rev-vdW-DF2 run on Ti-covered C54-TiSi2(111) surface with Si termination (atomic Ti adlayer), surface cell area 1.36 nm² (remark: the surface itself rearranges; lies above a mixture of thinner and denser layers in rev-vdW-DF2; the program warned about an electronic state; may be far too high, as forms that rebuild the surface were set aside) finished: work function Φ at 5.9 nm⁻² = 3.88 eV, layer-averaged Bader charge of the adsorbates at a surface density of 5.9 nm⁻² = 0.95 e
rev-vdW-DF2 run on CH3O(ads) on NiSi(111), mixed Ni–Si termination, surface cell area 1.16 nm² (remark: the surface itself rearranges; at best metastable in rev-vdW-DF2; may be far too high, as forms that rebuild the surface were set aside) finished: work function Φ at 12.1 nm⁻² = 2.71 eV, layer-averaged Bader charge of the adsorbates at a surface density of 12.1 nm⁻² = -0.83 e
rev-vdW-DF2 run on atomic iodine adsorbed as a layer on Co/Si-terminated CoSi2(110), surface cell area 1.21 nm² finished: work function Φ at 0.8 nm⁻² = 5.00 eV, layer-averaged Bader charge of the adsorbates at a surface density of 0.8 nm⁻² = -0.28 e, work function Φ at 1.6 nm⁻² = 4.90 eV, layer-averaged Bader charge of the adsorbates at a surface density of 1.6 nm⁻² = -0.28 e, work function Φ at 2.5 nm⁻² = 4.82 eV, layer-averaged Bader charge of the adsorbates at a surface density of 2.5 nm⁻² = -0.27 e
r2SCAN+rVV10 run on Au on Rh(110) in pseudomorphic registry, film thickness of 3 monolayers (remark: the slab's magnetism may be an artefact) finished: work function Φ = 5.16 eV, minimum first-layer–substrate Rh distance = 2.79 angstrom, QTAIM (Bader) charge per atom of the first layer = -0.11 e, magnitude of the Hirshfeld spin population N↑ − N↓ per atom in the top layer = 0.00 μ_B, d-band center (ε_d) of the topmost layer relative to E_F = -3.47 eV
rev-vdW-DF2 run on an adlayer of atomic B on Ru(10-11), 0.93 nm² cell (remark: lies above a mixture of thinner and denser layers in rev-vdW-DF2) finished: work function Φ at 9.7 nm⁻² = 5.45 eV, layer-averaged Bader charge of the adsorbates at a surface density of 9.7 nm⁻² = -0.02 e
r2SCAN+rVV10 run on copper (111) surface, bare before adsorption, with 18.2 × 10¹⁴ Cl atoms/cm² adsorbed, 0.66 nm² surface cell (remark: a rebuilt layer, which a real surface needn't reach; r2SCAN+rVV10's magnetism here may be an artefact; this method missed its lab check on level shifts) finished: work function Φ = 5.94 eV, change in work function from the unmodified surface = 1.00 eV
r2SCAN+rVV10 run on one Ir atom adsorbed on free-standing monolayer graphene with a pentagon-heptagon grain boundary of tilt angle 21.8°, relaxed adsorbed position, 96 atoms per periodic cell of the sheet finished: work function Φ from the vacuum level on the atom's side = 4.33 eV
PBEsol on rescaled r2SCAN geometries run on Ir [Fm-3m], free-standing (110) slab, 0.41 nm thick,, 3-atomic-layer-thick film (remark: this method missed its lab check on elements' work functions) finished: work function = 4.89 eV
rev-vdW-DF2 run on Mo(321) bearing a layer of Mo adatoms, surface cell area 1.11 nm² (remark: lies above a mixture of thinner and denser layers in rev-vdW-DF2) finished: work function Φ at 12.6 nm⁻² = 4.32 eV, layer-averaged Bader charge of the adsorbates at a surface density of 12.6 nm⁻² = -0.07 e
RPBE on rescaled r2SCAN geometries run on NiAl [Pm-3m], free-standing 0.91 nm diameter [100] nanowire, 16 atoms per repeat, as Al8Ni8 (remark: this method missed its lab check on elements' work functions) finished: work function = 4.35 eV
r2SCAN+rVV10 run on pseudomorphic osmium on the bare (0001) surface of θ-phase TaN terminated by tantalum, film thickness of 3 monolayers (remark: the slab's magnetism may be an artefact) finished: work function Φ = 5.14 eV, minimum first-layer–substrate Ta distance = 2.84 angstrom, QTAIM (Bader) charge per atom of the first layer = -0.50 e, magnitude of the Hirshfeld spin population N↑ − N↓ per atom in the top layer = 0.00 μ_B, d-band center (ε_d) of the topmost layer relative to E_F = -1.58 eV
rev-vdW-DF2 run on an adlayer of atomic C on Co(0001), 0.85 nm² cell (remark: the surface itself rearranges; lies above a mixture of thinner and denser layers in rev-vdW-DF2) finished: work function Φ at 7.1 nm⁻² = 5.35 eV, layer-averaged Bader charge of the adsorbates at a surface density of 7.1 nm⁻² = -0.80 e, work function Φ at 9.4 nm⁻² = 5.47 eV, layer-averaged Bader charge of the adsorbates at a surface density of 9.4 nm⁻² = -0.85 e
rev-vdW-DF2 run on CH3C adlayer on Al-terminated Al3Ta(110), surface cell area 1.4 nm² (remark: lies above a mixture of thinner and denser layers in rev-vdW-DF2) finished: work function Φ at 5.0 nm⁻² = 3.91 eV
rev-vdW-DF2//r2SCAN+rVV10 run on rhodium (100) surface, bare before adsorption, with 20.9 × 10¹⁴ O atoms/cm² adsorbed, 1.15 nm² surface cell (remark: a rebuilt layer, which a real surface needn't reach; its electronic state is in doubt; r2SCAN+rVV10 missed its lab check on level shifts; r2SCAN+rVV10's magnetism here may be an artefact; this coverage is unstable against its neighbours, or a lower structure was missed) finished: work function Φ = 6.76 eV, change in work function from the unmodified surface = 1.38 eV
r²SCAN run on CuAl2 [I4/mcm], free-standing 0.8 nm diameter [110] nanowire, 30 atoms per repeat, as Al20Cu10 (remark: this method missed its lab check on elements' work functions) finished: work function = 4.20 eV
rev-vdW-DF2 run on F adlayer on the Ni(111) surface, surface cell area 0.85 nm² finished: work function Φ at 9.4 nm⁻² = 7.02 eV, layer-averaged Bader charge of the adsorbates at a surface density of 9.4 nm⁻² = -0.61 e, work function Φ at 11.8 nm⁻² = 7.37 eV, layer-averaged Bader charge of the adsorbates at a surface density of 11.8 nm⁻² = -0.60 e, work function Φ at 14.2 nm⁻² = 8.18 eV, layer-averaged Bader charge of the adsorbates at a surface density of 14.2 nm⁻² = -0.56 e